- MnRh$_{6}$Co [P$\bar{6}$m2]: MACE-MPA-0 (machine-learned potential) atomic volume 13.7 Å³ per atom